Task: estimate the LDA result for Pb2OF2 (space group C2/m, #12).
Answer: hole eff. mass (directional harmonic avg.) 0.677 m0

Q: What does mBJ give for rutile (TiO2) (under +0.75% shear between [100] and [001])?
A: The hole eff. mass (directional harmonic avg.) is 2.534 m0.
Measurements on unstrained TiO2 (anatase, I41/amd) find a hole mass of 0.8 m_e.

Task: estimate the PBEsol result for B6N5P (space group Cm, #8) (+2% isotropic strain within the (010) plane) (remark: doubtful).
Answer: hole eff. mass (directional harmonic avg.) 0.301 m0

Task: estimate the r²SCAN result for Sr2AlNbO6 (space group P4/mmm, #123) (-1% isotropic strain within the (100) plane) (remark: doubtful).
Answer: hole eff. mass (directional harmonic avg.) 1.385 m0

Q: What does GLLB-SC give for h-BN (space group P6_3/mmc, #194) (+2% isotropic strain within the (0001) plane) (remark: doubtful)?
A: The hole eff. mass (directional harmonic avg.) is 1.084 m0.

Q: What does PBEsol give for Ca2Mg4SbBi3 (space group P3m1, #156)?
A: The hole eff. mass (directional harmonic avg.) is 0.136 m0.

Task: estimate the PBE result for Mg2LaNbO6 (space group C2/m, #12) (remark: doubtful).
Answer: hole eff. mass (directional harmonic avg.) 1.849 m0

Task: estimate the PBE+D3 result for PbZnTe2 (space group P3m1, #156).
Answer: hole eff. mass (directional harmonic avg.) 0.341 m0